Calculated properties

Crystal  Space group  System  Functional  Mean nearest-neighbour distance [Å]  Film thickness t from the outermost nuclear positions [Å]  Smallest interatomic separation [Å]
InSb2Se  P-1  (010) surface, 20.9 Å film  hybrid DFT (HSE06)  2.747  20.14  2.665
Cd5SeTe4  I-4m2  (100) surface, 6.8 Å film  DFT (r2SCAN)  2.744  5.058  2.624